Simulation summary

Q: What does r²SCAN give for Cr6CSe2 [C2/m] (remark: doubtful: a missing or small moment may come from starting with too little spin, or none)?
A: The ΔHf is 0.2 eV per atom.

Task: estimate the PET-OMat-S (machine-learned potential) result for CoCu7 [Fm-3m] (remark: not the ground state).
Answer: ΔHf 0.1 eV per atom

Task: estimate the MACE-MPA-0 (machine-learned potential) result for YPd [Cmcm].
Answer: ΔHf -0.9 eV per atom
In the lab, YPd (phase not stated) shows a formation enthalpy of -190 kJ/mol (298 K, high temperature calorimetry).

Q: What does SCAN+rVV10 give for RhPdBi [P4/nmm]?
A: The ΔHf is -0.1 eV per atom.